DFT results

ωB97M-V/SMD//B3LYP-D4 run on the third transition state in the aqueous cleavage of the B-O bond of B(OH)F-OSi(OH)3 (a cluster model of borosilicate glass) by H3PO4, 3 further explicit waters, etchant at 1 mol/L, associative path; at this point: B-O breaks finished: Wiberg bond index of the B–O bond to the leaving group = 0.23, IAO partial charge of the central B = 1.01 e, IAO charge on the leaving O = -0.84 e
ωB97M-V/SMD//B3LYP-D4 run on first transition state in the aqueous cleavage of the B-O bond of B(OH)2-OPO(OH)2 (a cluster model of borophosphosilicate glass) by water (helped by H3PO4), 3 further explicit waters, etchant at 1 mol/L, associative path; at this point: B-O forms finished: Wiberg bond index of the B–O bond to the leaving group = 0.80, IAO partial charge of the central B = 0.92 e, IAO charge on the leaving O = -0.84 e, B-O WBO (bond being formed) = 0.28
ωB97M-V/SMD//B3LYP-D4 run on first intermediate in the aqueous cleavage of the B-O bond of B(OH)2-OSi(OH)3 (a cluster model of borosilicate glass) by HF with H3O⁺, 3 further explicit waters, etchant at 1 mol/L, its parts already together, associative path; at this point: adduct finished: Wiberg bond index of the B–O bond to the leaving group = 0.75, IAO partial charge of the central B = 0.95 e, IAO charge on the leaving O = -0.90 e, B-F WBO (newly formed bond) = 0.71
ωB97M-V/SMD//B3LYP-D4 run on the first intermediate in the aqueous cleavage of the B-O bond of B(OH)2-OB(OH)2 (a cluster model of B2O3) by H3PO4, 3 further explicit waters, etchant at 1 mol/L, associative path; at this point: adduct finished: Wiberg bond index of the B–O bond to the leaving group = 0.75, IAO partial charge of the central B = 0.89 e, IAO charge on the leaving O = -0.73 e
ωB97M-V/SMD//B3LYP-D4 run on first transition state in the aqueous cleavage of the B-O bond of B(OH)F-OSi(OH)3 (a cluster model of borosilicate glass) by H3PO4, 3 further explicit waters, etchant at 1 mol/L, associative path; at this point: B-O forms and 2 H transfers finished: Wiberg bond index of the B–O bond to the leaving group = 0.91, IAO partial charge of the central B = 0.99 e, IAO charge on the leaving O = -0.89 e, B-O WBO (bond being formed) = 0.24
ωB97M-V/SMD//B3LYP-D4 run on first transition state in the aqueous cleavage of the B-O bond of [B(OH)F2-OSiH3]⁻ (a cluster model of borosilicate glass) by HF, 3 further explicit waters, etchant at 1 mol/L, dissociative path; at this point: B-O breaks and H transfer finished: Wiberg bond index of the B–O bond to the leaving group = 0.15, IAO partial charge of the central B = 1.08 e, IAO charge on the leaving O = -0.89 e
ωB97M-V/SMD//B3LYP-D4 run on third transition state in the aqueous cleavage of the B-O bond of BF2-OSi(OH)3 (a cluster model of borosilicate glass) by water, 3 further explicit waters, in pure water, associative path; at this point: B-O breaks finished: Wiberg bond index of the B–O bond to the leaving group = 0.19, IAO partial charge of the central B = 1.09 e, IAO charge on the leaving O = -0.88 e
ωB97M-V/SMD//B3LYP-D4 run on third transition state in the aqueous cleavage of the B-O bond of B(OH)2-OSi(OH)3 (a cluster model of borosilicate glass) by H2SO4, 3 further explicit waters, etchant at 1 mol/L, its parts already together, associative path; at this point: B-O breaks finished: Wiberg bond index of the B–O bond to the leaving group = 0.30, IAO partial charge of the central B = 0.91 e, IAO charge on the leaving O = -0.80 e